Computed values

We ran HSE06 ΔSCF on r2SCAN+rVV10 geometries on a surface Al atom (bonded to 5 O, and to O of the adsorbate; 1.8 Å below the adsorbate-free surface's top heavy atom) beside intact adsorbed 2,2,6,6-tetramethyl-3,5-heptanedione (enol) on amorphous Al2O3 surface at a coverage of 7.2 OH per nm² (at a coverage of 0.45/nm²) (remark: its lab check passed, but had no case like this; one small patch, and a learned potential made the glass; the surface is metastable, as it has a lower form; its calibration, in a metal, may not carry over) and found that its binding energy E_b of the aluminum 2p3/2 level with respect to the vacuum level of the surface without adsorbates (calibrated to one measured line) is 80.01 eV.
We ran HSE06 ΔSCF on r2SCAN+rVV10 geometries on a surface Al atom (bonded to 3 N and F; 1.8 Å below the adsorbate-free surface's top heavy atom) beside intact adsorbed CO on AlN(0001) slab with three F adatoms per four first-layer Al atoms (at a coverage of 1.00/nm²) (remark: its lab check passed, but had no case like this; the slab has an unscreened polarization field; the slab's own field lowers the top's lines by roughly 0.55 eV against the substrate's; its calibration, in a metal, may not carry over; a bond of the surface opens) and found that its binding energy E_b of the aluminum 2p3/2 level with respect to the vacuum level of the surface without adsorbates (calibrated to one measured line) is 81.13 eV.